Computed values

## zinc-blende AsGa, Co atom occupying a Ga lattice site, charge -1, spin 3/2, about Td symmetry, nucleus: Ga with 4 As at 2.43 to 2.46 Å, 3.98 Å from the atom with the most spin, mean of 12 alike
HSE results
remark: the isotropic part lacks core polarization
isotropic ⁶⁹Ga hyperfine coupling a: 11.7 MHz
axial ⁶⁹Ga hyperfine coupling b (A∥ = a + 2b): 0.68 MHz

## wurtzite GaN (P63mc), Mn on Ga's site next to a vacancy of Ga, charge 0, spin 5/2, about Cs symmetry, nucleus: Ga with 4 N at 1.92 to 1.95 Å, 5.54 Å from the atom with the most spin, mean of 2 alike
HSE results
remark: may be spin-contaminated; the isotropic part lacks core polarization
isotropic ⁶⁹Ga hyperfine coupling a: -20.4 MHz
axial ⁶⁹Ga hyperfine coupling b (A∥ = a + 2b): -0.17 MHz